Simulation summary

| Crystal | Symmetry | Case | Theory | Remark | Result |
|---|---|---|---|---|---|
| wurtzite gallium nitride | - | In-vacancy pair (In_Ga–V_N), M_tot = 0 μ_B at q = +3, M_tot = 1 μ_B at q = +2 | r²SCAN + one-dimensional multiphonon theory with HSE06 coupling | one charge would lose its carrier to a band; from an extrapolated curve; other routes probably dominate; such values missed their lab check badly, and real capture can be far faster | direct nonradiative multiphonon electron capture cross section at T = 300 K, initial charge state +3 1.7e-24 cm² |
| monoclinic HfO2 | P21/c | Au on Hf's site, net spin 0 μB at charge +1 and 1 μB at charge 0, in a metastable form at charge 0 | HISS + one-dimensional multiphonon theory with HSE06 coupling | one charge is never the lowest (negative U); the host also self-traps holes; such values missed their lab check badly, and real capture can be far faster | direct non-radiative multiphonon capture cross-section for holes at 300 K, defect initially in charge state 0 4.4e-18 cm² |
| IGZO (InGaZnO4) | P2/m | Au at the Ga position, ordered cation arrangement, net magnetization 0 μB (q = 0), 1 μB (q = -1) | HSE06 + one-dimensional multiphonon theory | such values missed their lab check badly, and real capture can be far faster | direct nonradiative multiphonon electron capture cross section at T = 300 K, initial charge state 0 3.8e-17 cm²; direct nonradiative multiphonon electron capture cross section at T = 150 K, initial charge state 0 2.1e-18 cm²; direct nonradiative multiphonon electron capture cross section at T = 450 K, initial charge state 0 1.1e-16 cm²; electron capture coefficient Cn at 300 K by direct multiphonon capture, initial charge state 0 8.8e-10 cm³/s; activation energy of the electron capture cross-section near 300 K, charge state 0 0.08 eV |
| c-silicon | - | C-H pair (C_i–H_i), M_tot = 1 μ_B at q = 0, M_tot = 0 μ_B at q = -1 | HSE06 + one-dimensional multiphonon theory | such values missed their lab check badly, and real capture can be far faster | direct nonradiative multiphonon electron capture cross section at T = 300 K, initial charge state 0 1.7e-14 cm²; direct nonradiative multiphonon electron capture cross section at T = 150 K, initial charge state 0 1.7e-14 cm²; direct nonradiative multiphonon electron capture cross section at T = 450 K, initial charge state 0 1.5e-14 cm²; electron capture coefficient Cn at 300 K by direct multiphonon capture, initial charge state 0 3.6e-07 cm³/s; activation energy of the electron capture cross-section near 300 K, charge state 0 -0.01 eV |
| beta-silicon nitride | - | Ti in an interstitial position, M_tot = 3 μ_B at q = +1, M_tot = 2 μ_B at q = 0 | HSE06 + one-dimensional multiphonon theory | one charge is never the lowest (negative U); the carrier changes its orbital on the way; from an extrapolated curve; other routes probably dominate; such values missed their lab check badly, and real capture can be far faster | direct nonradiative multiphonon electron capture cross section at T = 300 K, initial charge state +1 5.9e-18 cm²; direct nonradiative multiphonon electron capture cross section at T = 150 K, initial charge state +1 1.1e-17 cm²; direct nonradiative multiphonon electron capture cross section at T = 450 K, initial charge state +1 4e-18 cm²; electron capture coefficient Cn at 300 K by direct multiphonon capture, initial charge state +1 8.1e-11 cm³/s; activation energy of the electron capture cross-section near 300 K, charge state +1 -0.02 eV |
| 4H-SiC | P63mc | vacancy of C next to a vacancy of C, on the hexagonal site of C and the quasi-cubic site of C, net spin 0 μB at charge +2 and 1 μB at charge +1 | DD-r²SCAN + one-dimensional multiphonon theory with HSE06 coupling | from an extrapolated curve; other routes probably dominate; such values missed their lab check badly, and real capture can be far faster | direct nonradiative multiphonon electron capture cross section at T = 300 K, initial charge state +2 1.1e-22 cm² |
| 2H-aluminum nitride | - | Ru at the Al position, M_tot = 2 μ_B at q = -1, M_tot = 3 μ_B at q = -2 | r²SCAN + one-dimensional multiphonon theory with HSE06 coupling | the spin is unsure; a lower electronic state was found; the carrier changes its orbital on the way; other routes probably dominate; such values missed their lab check badly, and real capture can be far faster | direct nonradiative multiphonon electron capture cross section at T = 300 K, initial charge state -1 9.8e-21 cm² |
| β-Ga2O3 | C2/m | As on O's site, on the O site with 3 Ga neighbours at a mean 1.91 Å, net spin 0 μB at charge +3 and 1 μB at charge +2, in a metastable form at charge +3 | DD-r²SCAN + one-dimensional multiphonon theory with HSE06 coupling | it has rearranged away from the named sites; a lower electronic state was found; one charge is never the lowest (negative U); the carrier changes its orbital on the way; from an extrapolated curve; near or past the s-wave limit, so it only shows fast capture; such values missed their lab check badly, and real capture can be far faster | direct nonradiative multiphonon electron capture cross section at T = 300 K, initial charge state +3 1.2e-13 cm² |
| monoclinic zirconia | P21/c | Te at the O position, 4-fold Zr-coordinated O site, mean distance 2.21 Å, total magnetic moment 1 μB for q = +5 and 0 μB for q = +4, metastable configuration for q = +5 | HSE06 + one-dimensional multiphonon theory | it has rearranged away from the named sites; one charge is never the lowest (negative U); an unsure charge correction; the host also self-traps holes; the repulsion is overstated; such values missed their lab check badly, and real capture can be far faster | direct non-radiative multiphonon capture cross-section for holes at 300 K, defect initially in charge state +4 4.3e-23 cm²; direct non-radiative multiphonon capture cross-section for holes at 450 K, defect initially in charge state +4 5.1e-22 cm²; direct multiphonon rate coefficient for hole capture at T = 300 K into the defect with initial charge q = +4 2.8e-16 cm³/s; activation energy of the hole capture cross section near 300 K for charge state +4 0.17 eV |
| bixbyite indium oxide | - | Mo at the In position, 6-fold O-coordinated In site, mean distance 2.19 Å, total magnetic moment 0 μB for q = +3 and 1 μB for q = +2 | r²SCAN + one-dimensional multiphonon theory with HSE06 coupling | from an extrapolated curve; other routes probably dominate; such values missed their lab check badly, and real capture can be far faster | direct nonradiative multiphonon electron capture cross section at T = 300 K, initial charge state +3 2.7e-15 cm² |
| α-quartz silica | - | Ag in an interstitial position, M_tot = 0 μ_B at q = +1, M_tot = 1 μ_B at q = 0 | r²SCAN + one-dimensional multiphonon theory with HSE06 coupling | one charge is never the lowest (negative U); one vibration describes it poorly; from an extrapolated curve; near or past the s-wave limit, so it only shows fast capture; such values missed their lab check badly, and real capture can be far faster | direct nonradiative multiphonon electron capture cross section at T = 300 K, initial charge state +1 2.3e-11 cm² |